Computed values

crystal & space group & system & functional & remark & result & experiment \\
\hline
ScInN2 & P4/mmm & - & PBE & - & heat of formation -0.77 eV atom⁻¹ & - \\
WHf$_3$O$_8$ & C2/m, no. 12 & - & MACE-MPA-0 (machine-learned potential) & without LO-TO splitting & top zone-centre optical mode 706 cm^-1 & - \\
Zr$_3$Ta$_3$In$_4$ & Amm2, no. 38 & - & rev-vdW-DF2 & - & computed E$_g$ 0.00 eV & - \\
TiMoN2 & P-6m2 & -1.5% biaxial strain in the (0001) plane & PET-MAD-S 1.6 (machine-learned potential) & - & ΔE vs. the undeformed cell 2.886 meV/atom; mean biaxial stress (tension positive) -3.279 GPa & - \\
Cr$_5$Te$_8$ & P$\bar{3}$m1, no. 164 & biaxially strained by -1% in the (0001) plane & PBE & - & volume per atom 25.4 Å^3/atom & - \\
ordered In0.25Ga0.25Al0.5P & P3m1, trigonal & P3m1 order with 30% unlike pairs & MACE-MPA-0 (machine-learned potential) & - & energy per atom referenced to the P3m1-ordered phase with 40% unlike pairs 0.197 meV/atom & - \\
CdHg$_4$Te$_5$ & I$\bar{4}$m2, no. 119 & - & Stillinger-Weber (force field) & - & arithmetic mean of the Voigt and Reuss shear moduli 15.44 GPa; Hill-averaged Young's modulus 41.31 GPa; C$_{11}$ 65.03 GPa; C$_{12}$ 27.51 GPa; C$_{13}$ 34.60 GPa; C$_{33}$ 57.85 GPa & Hg0.8Cd0.2Te (alloy, F-43m): Young's modulus 48.1 GPa (single crystal, (111) face, Bridgman-grown) \\
Ga$_4$PAs$_3$ & Amm2, no. 38 & at the lattice parameters of In$_4$PAs$_3$ & GFN1-xTB (tight binding) & - & lowest optical phonon frequency at Γ (imaginary shown as negative) 58.12 cm^-1 & - \\